DFT results

When Bi₂S₂IBr (Pmc2₁) is calculated with r2SCAN, the conduction-band effective mass is 0.51 m0.
We ran HSE06 on Na3SbO4 (P2/c) and found that its theoretical band gap is 4.21 eV.
When CaTi₂O₄ (Cmcm) is calculated with r2SCAN, the theoretical band gap is 0.00 eV.
We ran r2SCAN on RbZnSb3O6 (P3) and found that its theoretical E_g (direct) is 2.39 eV.